Simulation summary

compound	theory	result
Al$_2$C$_3$Ti$_5$ MAX phase	r2SCAN+rVV10	work of adhesion to Zn(0001) (r2SCAN+rVV10) 3.35 J/m2; adhesion-to-cohesion ratio for contact with zinc (0001) at the r²SCAN-rVV10 level 2.818
D019 Ni$_3$Zr	r2SCAN+rVV10	work of adhesion to Zn(0001) (r2SCAN+rVV10) 3.01 J/m2; interfacial energy γ with the zinc (0001) surface calculated using r2SCAN+rVV10 0.06 J/m2; adhesion-to-cohesion ratio for contact with zinc (0001) at the r²SCAN-rVV10 level 2.53